Computed values

Q: What does r2SCAN meta-GGA give for Ti3GeO8 in C222, orthorhombic?
A: The density is 4.26 g/cm³, the energy above competing phases is 30 meV/atom and the cohesive energy is 6.31 eV/atom.

Task: estimate the r2SCAN meta-GGA result for HfTi3Sb2 in I4mm, tetragonal.
Answer: density 8.01 g/cm³, energy above competing phases 17 meV/atom, cohesive energy 4.80 eV/atom and states at Fermi level 0.66 per eV per atom

Task: estimate the r2SCAN meta-GGA result for Er2Ni2In in Cmmm, orthorhombic.
Answer: density 9.62 g/cm³, energy above competing phases -36 meV/atom and states at Fermi level 0.49 per eV per atom

Q: What does r2SCAN meta-GGA give for ZrGa2Al2C4 in P-3m1, trigonal?
A: The density is 5.05 g/cm³, the energy above competing phases is 207 meV/atom, the cohesive energy is 5.57 eV/atom and the states at Fermi level is 0.10 per eV per atom.